Calculated properties

Compound  Symmetry  Case  Functional  Remark  Result
LaMnN2  Pmmn  (100) surface, ending in LaMnN2 over LaMnN2, from the bulk band edges  r2SCAN  -  electron affinity 2.35 eV
weberite Ca2Sb2O7  -  lanthanum on the calcium site (La(Ca)), 4c site (0.25, 0.25, 0.25), most favorable growth conditions for this defect  r2SCAN with HSE06 band edges  -  formation energy with Fermi level in mid gap -1.27 eV
DyCuSb2  P4/nmm  (001) surface plane, top layer Dy, then Sb  r2SCAN  -  work function 2.82 eV
Cs3Pr2PmS6  C2/m  magnesium on the promethium site (Mg(Pm))  HSE06  4f levels left out  transition level above valence band (+3/+1) 0.68 eV; transition level below conduction band (+3/+1) 2.32 eV; transition level above valence band (+1/-1) 0.96 eV; transition level below conduction band (+1/-1) 2.05 eV
BaAgScSe3  P21/m  nitrogen on the selenium site (N(Se)), 2e site at (0.54, 0.25, 0.36), most favorable growth conditions for the defect  r2SCAN+rVV10 with HSE06 band edges  -  formation energy with Fermi level in mid gap 2.25 eV
CdZnSe2  P3m1  Tm on Cd's site  r2SCAN+rVV10 with HSE06 band edges  4f levels left out  transition level above valence band (+1/0) 1.74 eV; transition level below conduction band (+1/0) 0.02 eV
BaAl4S7  Pmn21  hydrogen at an interstitial site (H(i))  HSE06  -  transition level above valence band (+1/-1) 2.37 eV; transition level below conduction band (+1/-1) 1.78 eV
Ni5P2  P63cm  (10-10) surface, ending in 2 Ni over NiP2  r2SCAN  -  work function 4.94 eV